Computed values

Compound & Space group & Method & Enthalpy of formation [eV atom⁻¹] \\
\hline
PdAuCuSn4 & P2/m & DFT (r2SCAN) & -0.16 \\